First-principles data

Compound	Symmetry	Case	Theory	Remark	Surface formation energy [J/m²]
Y2Sb	P4/nmm	(100)-oriented surface, d_slab = 6.6 Å	r2SCAN+SOC	doubtful: it includes the strain energy of another functional's geometry	1.02
V5Al4	I4/mmm	(110) surface, 18.4 Å film	DFT (LDA)	doubtful: it includes the strain energy of another functional's geometry	2.02
HfCoSi	P4/nmm	(100)-oriented surface, d_slab = 9.2 Å	r2SCAN+rVV10	-	2.90
YTaN2O	Pnma	(100)-oriented surface, d_slab = 11.4 Å	DFT (r2SCAN)	-	1.63
MgHf4InN2	P-6m2	(11-20)-oriented surface, d_slab = 4.8 Å	DFT (PBEsol)	-	1.90
MgZr2N	R3m	(11-20)-oriented surface, d_slab = 4.9 Å	PET-MAD-S 1.6 (machine-learned potential)	-	1.71
Co2NiCu	P3m1	(11-20)-oriented surface, d_slab = 7.4 Å	DFT (PBEsol)	-	2.67
SrMg3La2	P4/mmm	(101) surface, 15.1 Å film	DFT (PBEsol)	-	0.86
BaSrGe3	Cmcm	(100)-oriented surface, d_slab = 9.7 Å	hybrid DFT (HSE06)	doubtful: it includes the strain energy of another functional's geometry	0.77
Ba2IrO6	Fm-3m	(110)-oriented surface, d_slab = 11.4 Å	DFT (LDA)	doubtful: it includes the strain energy of another functional's geometry	0.49
YPd2ZnGa2	P-3m1	(11-20)-oriented surface, d_slab = 8.5 Å	PET-OMat-S (machine-learned potential)	-	1.12
TiRhCu	I4mm	(110) surface, 4.4 Å film	HSE03	doubtful: it includes the strain energy of another functional's geometry	1.89